[HSE06 on r2SCAN geometries] selenium-doped BP (F-43m) with a dopant concentration of 6.7×10²⁰ atoms/cm³ (1.56% of the phosphorus replaced), neutral dopants in a periodic supercell, undoped r2SCAN lattice parameters, without SOC (remark: this method missed its lab check): Fermi level above the valence band edge = 2.120 eV, optical effective mass of the electrons = 0.377 m_e, unscreened plasma energy = 1.56 eV
[TASK on r2SCAN geometries] InAlP2 (P-4m2) with Si on 3.12% of the Al sites (3.4×10²⁰ cm⁻³), ordered alloy, periodic array of neutral dopants, at the undoped r2SCAN lattice, no spin-orbit coupling (remark: the same calculation in HSE06 missed its lab check; the sampled k-points may miss some valleys): Fermi level above the valence band edge = 2.544 eV, optical effective mass of the electrons = 0.542 m_e, unscreened plasma energy = 0.930 eV